Computed values

Calculations on Al4SiGe3P4 (Cm) with GGA-PBEsol yield a V/N of 21 Å³/atom. Calculations on trigonal Hg4SSeTe2 (P3m1, #156) with GGA-PBEsol yield a bulk elastic modulus of 47 GPa. With r²SCAN, we obtain for Ag2Au (Immm) a density of 13.17 g/cm3, a mean nearest-neighbour distance of 2.898 Å, a length of lattice vector a of 2.898 Å, a lattice parameter b of 4.130 Å, a c of 8.695 Å and a ⟨d⟩ from the Ag site to its 12 NNs of 2.905 Å. Calculations on RuRhNiAl3 (P4mm) with r²SCAN yield a ρ_0λ along c of 27.91 10⁻¹⁶ Ω m². Calculations on cubic MgYCo4 (F-43m, #216) with PBEsol+DMFT yield a highest long-lived on-site d-electron moment in the paramagnetic (PM) phase of 0.597 μB, a largest instantaneous d-shell moment m_inst of 1.528 μB and a m*/m_band of 2.058. Calculations on triclinic CdAlGaSe3Te (P1, #1) with DFT-LDA yield a CBM effective mass of 0.15 m0. Calculations on K2PdF3Br (Amm2) with AM05 yield an enthalpy of formation of -2.0 eV atom⁻¹. With r²SCAN+SOC, we obtain for orthorhombic Mg2CdSc6Ga3 (Cmmm, #65) a D(E) averaged from about 0.4 eV below to about 0.4 eV above E_F of 0.656 states/eV per atom. With r²SCAN, we obtain for tetragonal MgZnSe2 (P-4m2, #115) (4 + 4 superlattice) a V/N of 24 Å³/atom. With PBEsol+SOC, we obtain for monoclinic NaHTe (C2, #5) a CBM effective mass of 0.42 m0. Calculations on KCuC2 (P4/mmm) with SG4 yield a bulk elastic modulus of 34 GPa. With GGA-PBEsol, we obtain for tetragonal Ba2MgS2Br2 (I4/mmm, #139) (-2% biaxial strain in the (100) plane) a calculated energy gap of 2.5 eV. With r²SCAN, we obtain for orthorhombic PbSO (P2_12_12, #18) a V/N of 21 Å³/atom. Measurements on Nb2O5 (orthorhombic, Pbam) find a band gap of 3.5 eV. With HISS, we obtain for R-Nb2O5 (C2/m, #12) a calculated direct gap E_g,dir of 5.325 eV. With r²SCAN, we obtain for orthorhombic CdHg2Zn3Se6 (Pmm2, #25) a calculated direct gap E_g,dir of 0.626 eV. With DFT-LDA, we obtain for tetragonal Co2AgSi2 (P4/mbm, #127) a D(E) averaged from about 0.2 eV below to about 0.2 eV above E_F of 0.320 states/eV per atom.